DFT results

compound  system  method  remark  energy cost of removal at the easiest site found, with any ligands abstracted from the surface [eV]
siloxane-bridged α-quartz SiO2(0001) with 2.8 HF/nm² adsorbed on the bare surface  removal of one surface atom as H2O(g), lateral cell area of 1.44 nm²  rev-vdW-DF2//r2SCAN+rVV10  not checked against measurements; a rebuilt layer, which a real surface needn't reach; an upper bound  1.69
monolayer H-terminated Si(110) (one H per top Si atom) after uptake of a further 9.6 H atoms per nm²  removal of one surface atom as SiH2(g), lateral cell area of 1.25 nm²  rev-vdW-DF2//r2SCAN+rVV10  not checked against measurements; a rebuilt layer, which a real surface needn't reach; an upper bound  2.65
clean Ag(111) surface after uptake of 10.4 Cl atoms/nm²  removal of one surface atom as AgCl(g), lateral cell area of 0.86 nm²  r2SCAN+rVV10  not checked against measurements; a rebuilt layer, which a real surface needn't reach; an upper bound  2.40
initially clean GaAs(110) after adsorption of 3.0 Cl atoms per nm²  removal of one surface atom as GaCl3(g), lateral cell area of 1.35 nm²  RPBE//r2SCAN+rVV10  not checked against measurements; a rebuilt layer, which a real surface needn't reach; an upper bound  2.51
initially bare monoclinic HfO2 (-111) surface after exchanging 6.9 O nm⁻² for 2 Cl apiece  removal of one surface atom as HfCl4(g), lateral cell area of 1.31 nm²  RPBE//r2SCAN+rVV10  not checked against measurements; a rebuilt layer, which a real surface needn't reach; an upper bound  -0.72
initially bare diamond(100), with symmetric dimers (2×1), after adsorbing 15.8 O per nm²  removal of one surface atom as CO2(g), 1.01 nm² cell  RPBE//r2SCAN+rVV10  not checked against measurements; a rebuilt layer, which a real surface needn't reach; an upper bound; r2SCAN+rVV10's magnetism here may be an artefact  1.90
clean Pt(111) surface after uptake of 5.0 I atoms/nm²  removal of one surface atom as Pt(g), lateral cell area of 0.80 nm²  RPBE//r2SCAN+rVV10  not checked against measurements; an upper bound  5.01
monolayer MoS2, after replacing 0.7 S per nm² by 2 O each  removal of one surface atom as SO(g), 1.40 nm² cell  r2SCAN+rVV10  not checked against measurements; an upper bound  3.76